Formula; Space group; Case; Theory; Remark; Result
MnNb; -; (010) slab, about 11 Å thick ({110} on the underlying cubic axes), with Ti for the outermost Mn; GGA-PBE; -; work function 4.6 eV
Ag; Fm-3m; N_{i}[0] defect, 27-atom cell; GGA-PBE; doubtful; density of states within about 0.4 eV of the Fermi level 0.308 states/eV per atom
Al2FeNi2Zn; Pm; -; GGA-PBE; -; energy of formation -0.4 eV/atom
FePd; R-3m; Au_{Pd} defect, 1 in 16; GGA-PBE; -; "lattice constant a 2.719 Å; lattice constant c 13.09 Å; mean distance from the doped site to its 12 nearest neighbours 2.723 Å; change in volume per atom 0.543 %"
Al5As8GaIn2; Imm2; -; r²SCAN; -; volume 24 Å³/atom
BInP2; R3m; Ti_{In} defect, 1 in 7; GGA-PBEsol; -; "lattice constant a 3.447 Å; lattice constant c 19.47 Å; mean distance from the doped site to its 4 nearest neighbours 2.339 Å; change in volume per atom -6.554 %"
Ti2O3; R-3c; (0001) surface, 6.9 Å film; r²SCAN; -; ionization energy 3.4 eV
Mo2W; Fmmm; -; WC; -; "density of states within about 0.2 eV of the Fermi level 0.570 states/eV per atom; mean Fermi velocity 7.419 10⁵ m/s"
PbS2Zn; R3m; As_{S} defect (3-fold site), 1 in 14; r2SCAN+rVV10; -; "lattice constant a 3.903 Å; lattice constant c 21.75 Å; mean distance from the doped site to its 3 nearest neighbours 2.452 Å; change in volume per atom 0.843 %"
Mo3Se2Te6W; Pmm2; Fe_{Mo} defect (next to 6 Te), 1 in 6; rev-vdW-DF2; -; "lattice constant a 3.486 Å; lattice constant b 13.77 Å; lattice constant c 6.007 Å; mean distance from the doped site to its 6 nearest neighbours 2.646 Å; change in volume per atom -0.677 %"
In2SSe; P63mc; -; PET-OMat-S+D3(BJ) (machine-learned potential); -; "elastic constant C44 10.25 GPa; Poisson's ratio (Hill average) 0.292"
Ga3InSe2Te2; P3m1; As_{Se} defect (site 1 of 2), 12.5% As; LDA; -; theoretical gap between filled and empty levels 0.000 eV
Nb3O8Ti; Cmmm; (010) face, 6.9 Å film; r²SCAN; -; density of states within about 0.2 eV of the Fermi level 0.655 states/eV per atom
Ge2NiPd; Pmn21; (100) face, 8.8 Å film; GGA-PBEsol; -; density of states within about 0.2 eV of the Fermi level 0.490 states/eV per atom
ZrPtGe; F-43m; Ag substituting for Pt, 1 in 8; HSE; -; "theoretical widest gap near the Fermi level 1.309 eV; theoretical gap between filled and empty levels 0.000 eV"
Fe5Co2; C2/m; (110) surface, 11.5 Å film; GGA-PBEsol; doubtful; "density of states within about 0.2 eV of the Fermi level 0.843 states/eV per atom; spin polarisation near the Fermi level -48.16 %"